Calculated properties

1. CH3NHCH/Ir(111): rev-vdW-DF2 nearest surface Ir distance from adsorbate C 2.06 Å, nearest surface Ir distance from adsorbate N 2.14 Å, intra-adsorbate C–H bond length 1.10 Å, intra-adsorbate C–N bond length 1.48 Å, intra-adsorbate N–H bond length 1.03 Å